Q: What does B3LYP-D4/C-PCM give for the second intermediate in the aqueous cleavage of the Si-N bond of Si(NH2)3-N(SiH3)2 (a cluster model of silicon nitride) by HF with H3PO4 (3 further explicit waters, etchant at 1 mol/L, its parts already together, associative path; at this point: adduct)?
A: The Si–N distance to the leaving group is 1.739 Å, the Si-F bond length (entering group) is 1.644 Å and the entering group–reaction centre–leaving group bond angle is 112 °.

Q: What does LAK on r²SCAN geometries give for an In atom (bonded to 6 O at 2.13 to 2.22 Å) in amorphous In-Ga-O with In:Ga = 3:1 (non-defective cell, melt-quench realization 4) (remark: such values missed their lab check, which had only other elements; a learned potential made the glass)?
A: The ¹¹⁵In quadrupolar coupling constant C_Q is 72 MHz.

Task: estimate the DD-PBE0 on HSE06 geometries result for a defect pair of H at an interstitial site and a substitutional Mg impurity at the Al site in α-Al2O3 (charge -1, spin 1/2, about C3 symmetry, nucleus: Al with 6 O at 1.86 to 1.98 Å, 2.77 Å from the atom with the most spin, mean of 3 alike) (remark: this charge is never the stable one).
Answer: aluminum-27 nuclear quadrupole coupling eQV_zz/h -3.89 MHz and Voronoi spin population of the atom -0.001 electrons

Task: estimate the DD-PBE0 on HSE06 geometries result for a substitutional Cl impurity at the C site in 4H-CSi (4H polytype, charge +2, spin 1/2, on the hexagonal site of C, about Cs symmetry, nucleus: Si with 4 C at 1.88 to 1.90 Å and 1 Si at 2.62 Å, 2.62 Å from the atom with the most spin, mean of 2 alike) (remark: the isotropic part lacks core polarization).
Answer: isotropic part of the ²⁹Si hyperfine tensor -25.7 MHz and axial component b of the ²⁹Si hyperfine tensor (A∥ = a + 2b) -1.05 MHz

Q: What does ωB97M-V/SMD//B3LYP-D4 with no outer waters give for aqueous [VO2(O2)(OH)]²⁻ (roughly trigonal bipyramidal, singlet, ligand bound by 2 O; ligand, in any protonation state: peroxide)?
A: The intrinsic atomic orbital partial charge on vanadium is 1.37 e, the IAO fragment charge of the O2 ligand is -1.12 e, the average net charge per oxo ligand from IAO population analysis is -0.84 e, the hydroxo ligand charge q(OH) from IAO population analysis is -0.57 e and the highest IAO charge on any H atom is 0.380 e.

Q: What does r²SCAN-D4//ωB97X-D3(BJ) give for the gas-phase dissociation HfEtCl2 → HfCl2 + C2H5 (remark: not checked against measurements)?
A: The bond dissociation energy at 0 K is 2.94 eV.

Q: What does r²SCAN+rVV10//rev-vdW-DF2 give for the reaction Cu(cod)* + O* → Cu* + cyclo[CH(O)CH2CH2CHCHCH2CH2CH]* on Cu(111) (cod: 1,5-cyclooctadiene) (remark: this method puts whole depositions too far uphill)?
A: The ΔrE for separately adsorbed species is 1.03 eV.

Task: estimate the one-shot HSE06 on r²SCAN+rVV10 orbitals and geometries result for an unsupported (211) nanosheet comprising 5 cationic layers of antipolar Pbca-HfO2 (Miller indices referred to a 10.0 × 5.2 × 5.0 Å cell, under -3% biaxial strain, clean surfaces) (remark: this method missed its lab check; the k-mesh can miss a band edge).
Answer: ionization energy from the bulk VBM averaged over both surfaces 8.62 eV